Simulation summary

compound & space group & method & result \\
\hline
PbSiO4 & I4_1/amd, No. 141 & HSE06 hybrid DFT & energy of formation -1.68 eV/atom \\
SrPd2Si2 & I4/mmm & PBEsol, at 300 K with vibrations & volume at 300 K with vibrations by PBEsol 18.34 Å³ per atom \\